Computed values

Q: What does SevenNet-0 (machine-learned potential) give for AuIr3 [#166] (under biaxial strain of -1% in the (0001) plane)?
A: The mean atomic volume is 15.3 Å3/atom.

Q: What does r²SCAN+SOC give for AuCdNi2 [#123] (-0.5% uniaxial strain parallel to [100])?
A: The DOS near EF (about ±0.2 eV) is 0.969 states/eV per atom, the avg. Fermi velocity vF is 2.801 10⁵ m/s, the energy relative to the unstrained structure is 0.152 meV/atom and the axial stress under uniaxial loading (tensile positive) is -0.366 GPa.

Q: What does PBEsol+U give for F6NiZr [#225] (under biaxial strain of +1.5% in the (001) plane)?
A: The magnetization M is 0.25 μ_B/atom.

Q: What does mBEEF give for Mo5VW2 [#139]?
A: The DOS near EF (about ±0.2 eV) is 0.493 states/eV per atom.

Q: What does DFT-r2SCAN give for Cu3O2Tl [#3] (at 10 GPa) (remark: doubtful: two programs disagree under PBEsol)?
A: The maximum distance from Tl to its first-shell neighbors is 2.787 Å.

Q: What does PBEsol+DMFT give for NbZn6Zr [#123]?
A: The largest persistent d-electron local moment in the paramagnet is 0.212 μ_B, the maximum instantaneous local moment of a d shell is 1.786 μ_B and the quasiparticle mass enhancement 1/Z is 1.070.

Q: What does PET-MAD-S 1.6 (machine-learned potential) give for BaIn2Ga2 [I4/mmm]?
A: The lowest zone-center optical phonon frequency (negative if imaginary) is 61.18 cm^-1.

Task: estimate the r²SCAN+rVV10 result for Nb2S [#129].
Answer: theoretical band gap 0.00 eV

Task: estimate the DFT-PBEsol result for Ba4SeTe3 [#65] (under biaxial strain of +1.6% in the (001) plane).
Answer: static dielectric constant 14.2

Task: estimate the r²SCAN+SOC result for MoPdZn2 [P4/mmm].
Answer: theoretical band gap 0.00 eV

Task: estimate the TASK result for B3Ga2P5 [#44].
Answer: electron band mass 0.30 m_0

Task: estimate the AM05 result for V5W4 [#164].
Answer: DOS near EF (about ±0.2 eV) 0.959 states/eV per atom